First-principles data

Calculations on the solute Ga on the (100) surface of Cu (space group Fm-3m) (unreconstructed, with the step along [011], on the vicinal (9 -1 1) surface with terraces 11.4 Å wide, one Ga per 7.6 Å of step, relative to Ga in place of a top-layer Cu atom in the terrace's middle) with GGA-PBEsol (remark: not checked against measurements) yield a relative energy of the solute on a step-edge Cu lattice site of -0.06 eV, a site energy for substitution of a top-layer Cu atom at the foot of the step of 0.10 eV, a relative energy of the step-bound adatom configuration (additional Cu atom taken at the bulk energy per atom) of 0.17 eV and a relative energy of the adatom-on-terrace configuration (additional Cu atom taken at the bulk energy per atom) of 0.56 eV.